Calculated properties

[PBEsol] indium phosphide (InP), Sb on the P site, neutral: diagonal element of the isotropic on-site force-constant matrix of Sb = 9.8 eV/Å²